First-principles data

Compound & Space group & Theory & Result & experiment \\
\hline
Lu$_2$BiO$_2$ & I4/mmm, #139 & MS-PBEl & calculated band gap E$_g$ 0.00 eV & band gap = 0 eV (ThCr2Si2 type, a metal, no gap) \\
SrY$_4$Se$_5$ & R$\bar{3}$m, #166 & DFT (PBEsol) & V/N 24.1 Å³/atom & - \\